DFT results

MnSe (manganese selenide) [#194]
functional: r2SCAN
direction-averaged CLTE at 300 K (full QHA with r2SCAN): 17.9 ×10⁻⁶ K⁻¹
degree of cancellation of the positive thermal expansivity contribution by negative-γ phonon modes at T = 300 K (r2SCAN meta-GGA): 0.00 %

CsCl-type AlIr
functional: r2SCAN, from the Fermi surface
average plasma frequency: 4.38 eV

Ge3SiO8 [#12]
functional: r2SCAN
K0: 266 GPa

Al4Ag12Mg13Ge16(2 1 1) surface [#217]
functional: PBEsol
remark: perhaps lowered by a distortion
surface energy per unit area: 0.59 J m-2